Simulation summary

GeS2 in non-crystalline form, reaction Ge-S + HF → Ge-F + H-S of one molecule with one Ge-S bond, at a typical Ge–S–Ge linkage of 109°, breaking bond 2.23 Å, target Ge bonded to 4 S, leaving S to 2 Ge; PBE0-D3(BJ) on r²SCAN+rVV10 geometries (remark: the same calculation in r2SCAN+rVV10 missed its lab check on reaction energies; a learned potential made the glass); reaction energy (from the free gas and the empty glass, negative if favourable): 0.39 eV
wurtzite AlN (space group P6_3mc, hexagonal), Br-on-N substitution (Br_N), defect charge +2, conc. 1E20 cm-3, w/o free-carrier scattering, directional avg.; PBEsol (partly with r²SCAN force constants) + T-matrix and Boltzmann transport (remark: the same calculation in r2SCAN missed its lab check on dopants that give free carriers); lattice thermal conductivity at 300 K (with only the defect's mass change): 146 W/(m K)